Computed values

Within r2SCAN+rVV10, the reaction N-H* + SiH3(NiPr2) → N-SiH3* + HNiPr2 (first ligand exchange) on α-cristobalite SiO2(101) with 4.9 NH2 per nm² (1.63 nm² cell) (remark: the surface is metastable, as it has a lower form) is found to have a highest occupied level of the slab (before the step, relative to vacuum) of -5.93 eV, a lowest unoccupied level of the slab (before the step, relative to vacuum) of -0.50 eV and a change in the cell's outward dipole (at the transition state, from the surface before the step) of 0.09 e Å.